DFT results

Task: estimate the r²SCAN+rVV10 result for Rb2SrTlSb2 (space group Pmc21).
Answer: band centre from the Fermi level (filled shells, Sb 5s) -8.92 eV, electrons per atom (filled shells, Sb 5p) 4.3 and band centre from the Fermi level (filled shells, Sb 5p) -1.96 eV

Q: What does r2SCAN meta-GGA give for ZrIrPdGa (space group F-43m)?
A: The formation energy is -0.76 eV per atom.

Q: What does r²SCAN+U give for monoclinic Pu₃RbF₁₀ (space group #12)?
A: The mean Bader charge (Rb) is 0.92 e, the mean Bader charge (Pu) is 2.36 e and the mean Bader charge (F) is -0.80 e.

Q: What does r2SCAN meta-GGA give for orthorhombic Rh₅Si₃ (space group #55)?
A: The bulk modulus is 209 GPa.